First-principles data

- AlBi2Ca2BO8 (Cm, no. 8): GGA-PBEsol energy of formation -2.3 eV/atom
- InCdSbSe (R3m): GGA-PBEsol energy of formation -0.3 eV/atom
- PtCdF$_6$ (R-3): SevenNet-l3i5 (machine-learned potential) energy of formation -1.7 eV/atom
- Ta2TiSnS8 (P-1): r2SCAN+rVV10 (remark: doubtful: it includes the strain energy of another functional's geometry) energy of formation -1.1 eV/atom
- Ga$_4$HgP$_4$Se (R3m): SCAN (remark: doubtful: it includes the strain energy of another functional's geometry) energy of formation -0.4 eV/atom
- CuPtMg$_4$ (I422): LDA energy of formation -0.4 eV/atom
- In$_4$B$_2$As$_3$Sb$_3$ (P3m1): r2SCAN+SOC energy of formation 0.2 eV/atom
- InScAlN$_3$ (P2/m): r²SCAN energy of formation -1.0 eV/atom
- Zn$_2$AgTi (Fm-3m): PET-OMat-S (machine-learned potential) energy of formation -0.1 eV/atom
- AuMoV$_2$ (P4/mmm): PET-MAD-S 1.6 (machine-learned potential) energy of formation -0.1 eV/atom
- IrTeCl (P3m1): RPA@r2SCAN energy of formation -0.4 eV/atom
- Mg4S2SeTe (Amm2): SevenNet-0+D3(BJ) (machine-learned potential) energy of formation -1.2 eV/atom
- Y$_2$H$_2$O$_2$SeS (Pm): SevenNet-0 (machine-learned potential) energy of formation -2.0 eV/atom
- SiTe2 (I-42d): GGA-PBEsol energy of formation 0.0 eV/atom
- Ta$_4$CN (C2/m): SevenNet-0 (machine-learned potential) energy of formation -0.8 eV/atom
- InSc$_3$B$_4$ (Pmmm): LDA energy of formation -0.8 eV/atom
- CdZn2O3 (P63mc): GGA-PBEsol energy of formation -1.3 eV/atom
- Li4CuNCl2 (Immm): PET-MAD-S 1.6 (machine-learned potential) energy of formation -1.2 eV/atom
- Ir$_2$CaBP (I4mm): MS-B86bl energy of formation -0.6 eV/atom
- ordered In$_{0.6}$Ga$_{0.4}$P (R3m): r²SCAN energy of formation -0.4 eV/atom
- AuIrTa (Imm2): SevenNet-0 (machine-learned potential) (remark: doubtful: it relaxed to a cell whose proportions differ from the given one's by over 8%) energy of formation -0.3 eV/atom
- PtHgS2 (P3m1): WC (remark: doubtful: it includes the strain energy of another functional's geometry) energy of formation -0.3 eV/atom
- ZnC$_2$N$_2$S$_2$ (C2/m): rVV10 energy of formation 0.0 eV/atom
- ScInCu$_2$Se$_3$S (P1): rSCAN (remark: doubtful: it includes the strain energy of another functional's geometry) energy of formation -0.9 eV/atom
- Mo$_3$Ti$_2$Ta (P4/mmm): HSE energy of formation 0.0 eV/atom
- V$_2$ScMgN (P4/mmm): PET-MAD-S 1.6 (machine-learned potential) energy of formation -0.5 eV/atom
- ZnHfZr (I4mm): r²SCAN energy of formation -0.2 eV/atom
- Ir$_4$YMg (F-43m): r²SCAN energy of formation -0.6 eV/atom
- CuPdRhHf (Pmmm): HSE (remark: doubtful: it includes the strain energy of another functional's geometry) energy of formation -0.8 eV/atom
- AsN$_2$F$_5$ (Immm): LDA (remark: doubtful: it includes the strain energy of another functional's geometry) energy of formation -1.6 eV/atom
- Al$_3$CoPt$_2$ (P4/mmm): LDA energy of formation -0.9 eV/atom
- B3N2P (I-4m2): r²SCAN energy of formation -0.6 eV/atom